First-principles data

Compound	Space group	System	Functional	Remark	Overall reaction energy per removed atom [eV]
anatase TiO$_{2}$(101) fluorinated to 10.3 F per nm²	-	reaction Ti* + 4 F* + 4 HNMe2(g) → Ti vacancy + Ti(NMe2)4(g) + 4 HF(g) at a top Ti atom (originally bonded to 4 O and 2 F), periodic surface cell, 1.16 nm² in area	HSE06-D3(BJ)//r²SCAN+rVV10	r2SCAN+rVV10 missed its lab check on which materials etch	7.48
InF$_{3}$ bulk phase	R-3c	etch reaction InF3(s) + 3 Hacnac(g) → In(acnac)3(g) + 3 HF(g) (acnac = 4-iminopent-2-en-2-olate)	r²SCAN+rVV10	-	2.45
bulk FeCl2	C2/m	etch reaction FeCl2(s) + 2 NH3(g) → FeCl2(NH3)2(g)	RPBE//r²SCAN+rVV10	only r2SCAN+rVV10 has a lab check's verdict	-0.77
β-ZrF$_{4}$(100) with one extra ZrF$_{4}$ unit	-	reaction Zr* + 4 F* + 2 HBr(g) → ZrF2Br2(g) + 2 HF(g) at the added Zr atom (originally bonded to 6 F), periodic surface cell, 1.54 nm² in area	RPBE//r²SCAN+rVV10	r2SCAN+rVV10 missed its lab check on which materials etch	0.26
MnCl2(10-14)	-	reaction Mn* + 2 Cl* + 2 Hacnac(g) → Mn vacancy + Mn(acnac)2(g) + 2 HCl(g) (acnac = 4-iminopent-2-en-2-olate) at a top Mn atom (originally bonded to 5 Cl), 1.58 nm² cell	r²SCAN+rVV10	this method missed its lab check on which materials etch; a structure isn't fully relaxed; another spin state is close in energy	3.01
Cu$_{2}$O bulk phase	Pn-3m	etch reaction 1/2 Cu2O(s) + H(Me2amd)(g) → Cu(Me2amd)(g) + 0.5 H2O(g) (Me2amd = N,N'-dimethylacetamidinate)	HSE06-D3(BJ)//r²SCAN+rVV10	only r2SCAN+rVV10 has a lab check's verdict	2.60
GaF$_{3}$ bulk phase	R-3c	etch reaction GaF3(s) + 2 N2H4(g) → GaF3(N2H4)2(g)	RPBE//r²SCAN+rVV10	only r2SCAN+rVV10 has a lab check's verdict	-0.78
NiF$_{2}$(110) slab	-	reaction Ni* + 2 F* + 2 NH3(g) → Ni vacancy + NiF2(NH3)2(g) at a top Ni atom (originally bonded to 5 F), periodic surface cell, 1.20 nm² in area	HSE06-D3(BJ)//r²SCAN+rVV10	not checked against measurements; a structure isn't fully relaxed; another spin state is close in energy	2.94
HfO$_{2}$($\bar{1}$11) (monoclinic, fluorinated surface, 18.3 F/nm²)	-	reaction Hf* + 4 F* + HNMe2(g) → Hf vacancy + HfF3(NMe2)(g) + HF(g) at a top Hf atom (originally bonded to 6 F; already out on the surface, 6.3 Å from its lattice site), 1.31 nm² cell of a rebuilt version of the surface	HSE06-D3(BJ)//r²SCAN+rVV10	r2SCAN+rVV10 missed its lab check on which materials etch; the surface has many rebuilt forms, and lower ones may exist; the surface is metastable, as it has a lower form	3.50
ScF$_{3}$(100) surface at a six-coordinate site	-	reaction Sc* + 3 F* + 2 SiBr4(g) → Sc vacancy + ScFBr2(g) + 2 SiFBr3(g) at a top Sc atom (originally bonded to 6 F), periodic surface cell, 1.62 nm² in area	rev-vdW-DF2//r²SCAN+rVV10	r2SCAN+rVV10 missed its lab check on which materials etch; includes a rearrangement of the surface; the vacancy's form may be peculiar to r2SCAN+rVV10	3.68
SnF$_{4}$(001) slab	-	reaction Sn* + 4 F* + 4 CF3COOH(g) → Sn vacancy + Sn(CF3COO)4(g) + 4 HF(g) at a top Sn atom (originally bonded to 6 F), periodic surface cell, 1.65 nm² in area	ωB97M-V//r²SCAN+rVV10	r2SCAN+rVV10 missed its lab check on which materials etch	4.11
CuCl(110) slab	-	reaction Cu* + Cl* + PEt3(g) → Cu vacancy + CuCl(PEt3)(g) at a top Cu atom (originally bonded to 3 Cl), periodic surface cell, 1.60 nm² in area	rev-vdW-DF2//r²SCAN+rVV10	not checked against measurements; the whole slab distorted, so it may not be the real surface	0.10
AgCl(100)	-	reaction Ag* + Cl* + DME(g) → Ag vacancy + AgCl(DME)(g) (DME = 1,2-dimethoxyethane) at a top Ag atom (originally bonded to 4 Cl), 1.81 nm² cell	ωB97M-V//r²SCAN+rVV10	not checked against measurements; the whole slab distorted, so it may not be the real surface	2.06
NiCl2(10-14) with one added NiCl2 unit	-	reaction Ni* + 2 Cl* + CH3OH(g) → NiCl(OCH3)(g) + HCl(g) at the added Ni atom (originally bonded to 4 Cl), 1.44 nm² cell	ωB97M-V//r²SCAN+rVV10	r2SCAN+rVV10 missed its lab check on which materials etch	2.21
β-ZrF4(100) with one added ZrF4 unit	-	reaction Zr* + 4 F* + SiH4(g) → ZrHF3(g) + SiH3F(g) at the added Zr atom (originally bonded to 6 F), 1.54 nm² cell	RPBE//r²SCAN+rVV10	r2SCAN+rVV10 missed its lab check on which materials etch	0.93
fluorinated bixbyite In$_{2}$O$_{3}$(111) with 3.4 F/nm²	-	reaction In* + 3 F* + 3 iPrOH(g) → In vacancy + In(OiPr)3(g) + 3 HF(g) at a top In atom (originally bonded to 3 O and 3 F), periodic surface cell, 1.78 nm² in area	r²SCAN+rVV10	this method missed its lab check on which materials etch	7.42
α-AlF3(01-12) with one added AlF3 unit	-	reaction Al* + 3 F* + H2O(g) → AlF2(OH)(g) + HF(g) at the added Al atom (originally bonded to 5 F), 1.92 nm² cell	ωB97M-V//r²SCAN+rVV10	r2SCAN+rVV10 missed its lab check on which materials etch	3.75
CdF$_{2}$(111) slab	-	reaction Cd* + 2 F* + 2 CH3OH(g) → Cd vacancy + Cd(OCH3)2(g) + 2 HF(g) at a top Cd atom (originally bonded to 7 F), periodic surface cell, 1.50 nm² in area	rev-vdW-DF2//r²SCAN+rVV10	r2SCAN+rVV10 missed its lab check on which materials etch	4.53
ZnF2(101)	-	reaction Zn* + 2 F* + CH4(g) → Zn vacancy + ZnF(CH3)(g) + HF(g) at a top Zn atom (originally bonded to 5 F), 1.32 nm² cell	ωB97M-V//r²SCAN+rVV10	r2SCAN+rVV10 missed its lab check on which materials etch	4.19
CuCl2(001)	-	reaction Cu* + 2 Cl* + 2 CNCH3(g) → Cu vacancy + CuCl2(CNCH3)2(g) at a top Cu atom (originally bonded to 4 Cl), 1.67 nm² cell	HSE06-D3(BJ)//r²SCAN+rVV10	not checked against measurements; a lower magnetic state may exist; its electronic state is in doubt	1.67
YF$_{3}$(010) slab	-	reaction Y* + 3 F* + 3 H(Me2amd)(g) → Y vacancy + Y(Me2amd)3(g) + 3 HF(g) (Me2amd = N,N'-dimethylacetamidinate) at a top Y atom (originally bonded to 8 F), periodic surface cell, 1.66 nm² in area	ωB97M-V//r²SCAN+rVV10	r2SCAN+rVV10 missed its lab check on which materials etch	7.62
surface-fluorinated rutile-type SnO$_{2}$(110) with an areal F density of 9.3 nm⁻²	-	reaction Sn* + 4 F* + 4 Si(CH3)3(OCH3)(g) → Sn vacancy + Sn(OCH3)4(g) + 4 SiF(CH3)3(g) at a top Sn atom (originally bonded to 5 O and 1 F), periodic surface cell, 1.29 nm² in area	RPBE//r²SCAN+rVV10	r2SCAN+rVV10 missed its lab check on which materials etch; sensitive to the slab's thickness	1.67
MgO bulk phase	Fm-3m	etch reaction MgO(s) + 2 HCl(g) + 2 PEt3(g) → MgCl2(PEt3)2(g) + H2O(g)	RPBE//r²SCAN+rVV10	only r2SCAN+rVV10 has a lab check's verdict	-0.88
bulk FeF3	R-3c	etch reaction FeF3(s) + 2 HCl(g) → FeFCl2(g) + 2 HF(g)	r²SCAN+rVV10	-	2.32